- SiCl4 adsorbed on Si-terminated MnP-type RhSi(011) (axes b < a < c) precovered with 20.2 Rh per nm², 1.58 nm² cell: optB88-vdW//rev-vdW-DF2 (remark: the same calculation in rev-vdW-DF2 missed its lab check on clean surfaces; it binds differently on the clean surface) change in adsorption energy from the clean surface (positive if weaker) -0.33 eV